Q: What does r2SCAN meta-GGA give for a Zn atom (neighbours O at 1.89 and 1.95 Å; nearest metal Ga at 3.13 Å; 1.92 Å from the defect) with the most spin in its sphere at an O vacancy (charge +1; the missing O was bonded to 2 In and 1 Zn; nearest metals Zn at 1.9 Å, In at 2.3 Å, In at 2.5 Å, Ga at 3.1 Å and Ga at 3.8 Å) in InGaZnO4 in a low-density amorphous state at 5.24 g/cm³ (remark: a learned potential made the glass; this form is never the stable one in HSE06)?
A: The site-projected s spin magnetisation (PAW sphere) is 0.122 electrons, the p component of the local spin magnetization in the PAW sphere is 0.065 electrons and the local d spin magnetization in the PAW sphere is -0.005 electrons.